First-principles data

When a Ga atom (bonded to 4 O; 3.99 Å from the defect) at an O vacancy (charge 0; the missing O was bonded to 2 Ga and 1 Zn; nearest metals Zn at 1.6 Å, Ga at 1.6 Å, Ga at 2.7 Å, Zn at 3.7 Å and Ga at 3.7 Å) in amorphous gallium-zinc oxide (1:1 Ga:Zn) is calculated with LAK on r²SCAN geometries (remark: such values missed their lab check; a learned potential made the glass), the quadrupole coupling C_Q of ⁷¹Ga is 21.2 MHz.
We ran r²SCAN+rVV10//rev-vdW-DF2 on C* on Rh(111) with 4.0 pre-adsorbed N* per nm² (in-plane cell area 1.01 nm²) (remark: the same calculation in rev-vdW-DF2 missed its lab check on clean surfaces; the layer rearranges into a higher form than its reference, and a lower one may exist; the slab's lower magnetic state isn't used) and found that its formation energy (against CH4(g) and H2(g)) is 1.89 eV and its change in adsorption energy from the clean surface (positive if weaker) is 0.49 eV.